Simulation summary

1. substitutional Ag on the Al site at the Σ5(310)[001] symmetric tilt grain boundary of CsCl-type NiAl, solute concentration per unit boundary area: 1.29 nm⁻²: RPBE (remark: not checked against measurements) segregation energy from the same sort of site in bulk NiAl (negative if bound) (most stable site) -0.61 eV